{"formula": "rhombohedral Sc₂Fe₃Ru", "sg": "R-3m, no. 166", "xc": "r2SCAN", "mean Bader basin volume (Sc) [Å³]": 11.1, "mean Bader basin volume (Fe) [Å³]": 15.6, "mean Bader basin volume (Ru) [Å³]": 21.9}
{"formula": "tetragonal La₂Au₄Ge₃Sb", "sg": "P-4m2, no. 115", "xc": "r2SCAN", "mean Bader basin volume (La) [Å³]": 22.9, "mean Bader basin volume (Au) [Å³]": 24.0, "mean Bader basin volume (Ge) [Å³]": 18.4, "mean Bader basin volume (Sb) [Å³]": 24.4}
{"formula": "rhombohedral LaEu₃Al₈", "sg": "R3m, no. 160", "xc": "r2SCAN", "mean Bader basin volume (La) [Å³]": 23.7, "mean Bader basin volume (Eu) [Å³]": 20.6, "mean Bader basin volume (Al) [Å³]": 22.0}
{"formula": "trigonal Sr₅Nb₄O₁₅", "sg": "P-3c1, no. 165", "xc": "r2SCAN", "mean Bader basin volume (Sr) [Å³]": 16.1, "mean Bader basin volume (Nb) [Å³]": 9.1, "mean Bader basin volume (O) [Å³]": 13.5}